DFT results

At the DFT (PBEsol) level, HfIn2MgO6 (space group R-3) (remark: doubtful: the cells may differ in a second way, such as a distortion that only some of them made, so their differences needn't come from the stated change) shows a bulk modulus K of 137 GPa.
At the DFT (PBEsol) level, Mn2GeSe4 (space group I-42m) (-1.6% uniaxial strain parallel to [001]) shows a lattice parameter a of 5.575 Å, a lattice parameter c of 10.81 Å, a density ρ of 4.925 g/cm³, a mean nearest-neighbour (NN) spacing of 2.408 Å, a smallest first-neighbour distance of germanium of 2.393 Å and a longest Ge–neighbour distance in the first coordination sphere of 2.393 Å. When unstrained Mn2GeSe4 (orthorhombic) is measured, the density is 5.062 g/cm³ (X-ray density from lattice parameters).
According to PET-OMat-S (machine-learned potential), SrPt3B (space group P4mm) (on the lattice of CaPt3B) has an elastic constant C44 of 43.37 GPa, a Hill-averaged Poisson ratio of 0.366, a polycrystalline longitudinal elastic wave velocity vl of 4.261 km s⁻¹, an aggregate shear-wave velocity VS of 1.957 km s⁻¹ and a θD from elastic constants of 260.1 K.
According to r²SCAN+rVV10, Ti3Nb2S2Se8 (space group P3m1) (in the Nb2Sn3S2Se8 lattice) has a mean nearest-neighbour (NN) spacing of 2.579 Å and a mean distance between the titanium site and the 6 closest atoms of 2.570 Å.
At the DFT (PBEsol) level, PdBaSe2O6 (space group C2/c) shows a hole eff. mass (directional harmonic avg.) of 1.641 m₀.
According to DFT-LDA, Ge4SeTe3 (space group Pm) has a ΔEf of -0.12 eV per atom.
According to SevenNet-0 (machine-learned potential), Zn3Cd2Se5 (space group I-4m2) ((001) biaxial strain, ε = +3.6%) has a volume per atom of 26.6 A^3/atom.
According to DFT (PBEsol), LuCsCl2Br2 (space group R3m) (under 2 GPa) has a calculated minimum direct band gap of 4.395 eV.
According to DFT-LDA, Ge5S2SeTe2 (space group I4mm) has a calculated minimum direct band gap of 0.519 eV.
At the vdW-DF3-opt2 level, Cu7Au3 (space group C2/m) (remark: doubtful: it includes the strain energy of another functional's geometry) shows a ΔEf of -0.03 eV per atom.
At the v2-sregTM level, Mn2IrO4 (space group Cmmm) shows a net magnetic moment μ of 1.29 μ_B/atom.
At the BEEF-vdW level, GaAl2Zn3Au3Hf3 (space group P-1) (remark: doubtful: it includes the strain energy of another functional's geometry) shows a ΔEf of -0.33 eV per atom.
According to DFT (PBEsol), BiCuOTe (space group P4/nmm) has an electronic density of states near the Fermi level (within about 0.2 eV) of 0.104 states/eV per atom.
At the rev-vdW-DF2 level, Nb2MoSe2Te4 (space group P3m1) shows a volume per atom of 25.2 A^3/atom.
At the PET-OMAD-S (machine-learned potential) level, FeSi-type RuSi (space group P213) shows a volume per atom of 12.9 A^3/atom.
At the DFT-LDA level, carbon dioxide (space group P42/mnm) (initialized in the P41212 phase) (remark: doubtful: it includes the strain energy of another functional's geometry) shows a ΔEf of -1.41 eV per atom.
According to r²SCAN+D3(BJ), C5H4O3 (space group P21/c) (under 4 GPa) has a hole eff. mass (directional harmonic avg.) of 3.400 m₀.
According to r2SCAN meta-GGA, Cd2Ba7Li2P12O40 (space group P-1) has an average electron effective mass of 1.06 m₀.
At the HSE06 hybrid DFT level, Zr2Nb2B3 (space group C2/m) shows an electronic density of states near the Fermi level (within about 0.2 eV) of 0.347 states/eV per atom.
At the BEEF-vdW level, Li7Zn (space group Fm-3m) shows a ΔEf of -0.05 eV per atom.
At the mBEEF level, IrZn7 (space group Fm-3m) shows an electronic density of states near the Fermi level (within about 0.2 eV) of 0.417 states/eV per atom.
At the HSE06 hybrid DFT level, InHBr2 (space group I4/mcm) shows a bulk modulus K of 14 GPa.
At the DFT (PBEsol) level, Zr4Co3NiSi4 (space group I-42m) (+1% biaxial strain in the (001) plane) (remark: doubtful: the smearing may have much effect on the result) shows a spin polarization P close to the Fermi level of -15.77 % and a max. atomic spin moment ms of 0.471 μB.
According to MS-B86bl, IrMnO4 (space group P2/m) (remark: doubtful: it includes the strain energy of another functional's geometry) has a ΔEf of -0.94 eV per atom.